DFT results

We ran r2SCAN on r2SCAN+rVV10 geometries on a C atom (bonded to O and Co; C-O 1.14 Å, C-Co 1.73 Å) of intact adsorbed CoCp(CO)2 on surface-fluorinated (-111)-oriented monoclinic HfO2 (fluorine areal density 18.3 nm⁻²) (surface concentration Γ = 0.76 nm⁻²) (remark: the surface is metastable, as it has a lower form; a bond of the surface opens) and found that its Bader effective charge of carbon in the ground state is 1.01 e, its final-state Bader charge of C, including the core-hole charge is 0.45 e and its Bader electron gain ΔN of the adsorbate in response to core ionization (overestimates the transferred charge) is 0.07.
We ran r2SCAN on r2SCAN+rVV10 geometries on a C atom (in C6H14N; bonded to H, N and 2 C; one of 2 alike) of the adsorbed product of the step SiH3(NiPr2) → SiH3* + NiPr2* on bare Ge(100) slab with p(2×2) dimer buckling (surface concentration Γ = 0.78 nm⁻²) (remark: the product may have lower forms) and found that its Bader effective charge of carbon in the ground state is 0.45 e, its final-state Bader charge of C, including the core-hole charge is -0.72 e and its Bader electron gain ΔN of the adsorbate in response to core ionization (overestimates the transferred charge) is 0.21.
When a C atom (bonded to 3 H, and to Ru of the surface) of intact adsorbed CH3 on ruthenium (0001) bearing a complete H adlayer in the fcc positions (surface concentration Γ = 0.99 nm⁻²) is calculated with r2SCAN on r2SCAN+rVV10 geometries (remark: at best metastable, as a reacted form is lower), the Bader effective charge of carbon in the ground state is -0.14 e, the final-state Bader charge of C, including the core-hole charge is -1.13 e and the Bader electron gain ΔN of the adsorbate in response to core ionization (overestimates the transferred charge) is 0.68.
We ran r2SCAN on r2SCAN+rVV10 geometries on a C atom (bonded to 3 H and C; one of 2 alike) of intact adsorbed AlMe2(OiPr) on clean (100) facet of the cubic polymorph of TaN (distorted structure) (surface concentration Γ = 0.65 nm⁻²) (remark: the thin slab distorts; the surface is metastable, as it has a lower form) and found that its Bader effective charge of carbon in the ground state is -0.04 e and its max–min spread in initial-state C 1s chemical shifts among like atoms is 0.18 eV.